CaMnSbO6 [P-31c] by HSE06 => magnitude of the largest Mn magnetic moment within atomic spheres 2.69 μ_B, magnitude of the largest O magnetic moment within atomic spheres 0.54 μ_B
rhombohedral Ni3SSe3V [R3m] by HSE06 => magnitude of the largest Ni magnetic moment within atomic spheres 0.94 μ_B, magnitude of the largest V magnetic moment within atomic spheres 0.13 μ_B
CeClF2 [Cmcm] by HSE06 => magnitude of the largest Ce magnetic moment within atomic spheres 0.95 μ_B
CaScRuO6 [P-31c] by HSE06 => magnitude of the largest Ru magnetic moment within atomic spheres 0.71 μ_B, magnitude of the largest O magnetic moment within atomic spheres 0.17 μ_B
rhombohedral Co3Na4NiO8 [R-3m] by HSE06 => magnitude of the largest Ni magnetic moment within atomic spheres 0.97 μ_B
trigonal Cl9Cu2NiRb3 [P-3m1] by HSE06 => magnitude of the largest Ni magnetic moment within atomic spheres 1.66 μ_B, magnitude of the largest Cu magnetic moment within atomic spheres 0.67 μ_B
trigonal Br9Cr2Rb3Sn [P-3m1] by HSE06 => magnitude of the largest Cr magnetic moment within atomic spheres 3.74 μ_B
monoclinic AuI4Ni [C2/m] by HSE06 => magnitude of the largest Ni magnetic moment within atomic spheres 1.56 μ_B, magnitude of the largest Au magnetic moment within atomic spheres 0.29 μ_B, magnitude of the largest I magnetic moment within atomic spheres 0.25 μ_B
CrH2Br6 [C2/c] by HSE06 => magnitude of the largest Cr magnetic moment within atomic spheres 2.87 μ_B, magnitude of the largest Br magnetic moment within atomic spheres 0.32 μ_B
AuSc6O12 [R-3] by HSE06 => magnitude of the largest O magnetic moment within atomic spheres 0.30 μ_B
Na3Fe2Cl8 [C2/m] by HSE06 => magnitude of the largest Fe magnetic moment within atomic spheres 4.09 μ_B, magnitude of the largest Cl magnetic moment within atomic spheres 0.16 μ_B
trigonal MnO6SbSr [P312] by HSE06 => magnitude of the largest Mn magnetic moment within atomic spheres 2.61 μ_B, magnitude of the largest O magnetic moment within atomic spheres 0.46 μ_B
trigonal BaF6KZn [P312] by HSE06 => magnitude of the largest Zn magnetic moment within atomic spheres 0.29 μ_B, magnitude of the largest F magnetic moment within atomic spheres 0.12 μ_B
K3Cu2VCl9 [P-3m1] by HSE06 => magnitude of the largest V magnetic moment within atomic spheres 1.86 μ_B, magnitude of the largest Cu magnetic moment within atomic spheres 0.35 μ_B, magnitude of the largest Cl magnetic moment within atomic spheres 0.13 μ_B
cubic Ag3F12Li4Na [Im-3] by HSE06 => magnitude of the largest Ag magnetic moment within atomic spheres 0.48 μ_B
monoclinic Cu5O12P2 [P21/c] by HSE06 => magnitude of the largest Cu magnetic moment within atomic spheres 0.75 μ_B, magnitude of the largest O magnetic moment within atomic spheres 0.22 μ_B
monoclinic C2CsHgO6 [C2/c] by HSE06 => magnitude of the largest O magnetic moment within atomic spheres 0.13 μ_B
rhombohedral Cr3Mg3O8 [R-3m] by HSE06 => magnitude of the largest Cr magnetic moment within atomic spheres 2.56 μ_B
monoclinic BaBiCr2O8 [C2/m] by HSE06 => magnitude of the largest Cr magnetic moment within atomic spheres 0.76 μ_B
TlSn5Br12 [C2/m] by HSE06 => magnitude of the largest Sn magnetic moment within atomic spheres 0.20 μ_B, magnitude of the largest Br magnetic moment within atomic spheres 0.11 μ_B
cubic Ag3F12KLi4 [Im-3] by HSE06 => magnitude of the largest Ag magnetic moment within atomic spheres 0.47 μ_B